{"formula": "ordered Sr₀.₂₅Ca₀.₇₅AuP", "sg": "C2/m", "xc": "HSE06", "calculated band gap [eV]": 0.00}
{"formula": "AgCu₂GaO₄", "sg": "I-42m", "xc": "MS1", "net magnetization [Bohr magnetons per atom]": 0.25}